{"compound": "amorphous InGaZnO₄ (a-InGaZnO₄)", "system": "O atom (bonded to 1 In, 1 Ga and 2 Zn; 3.62 Å from the defect) at an O vacancy holding one H (charge -1; as H on metal; the missing O was bonded to 1 In, 1 Ga and 2 Zn; nearest metals Ga at 1.7 Å, Zn at 2.0 Å, Zn at 2.4 Å, In at 3.1 Å and Ga at 3.2 Å)", "method": "LAK on r2SCAN geometries", "remark": "such values missed their lab check; a learned potential made the glass; it may ionize in a larger cell; metals trap two of the electrons, and in HSE06 such forms are almost never as stable as charge +1", "¹⁷O C_Q [MHz]": 2.69}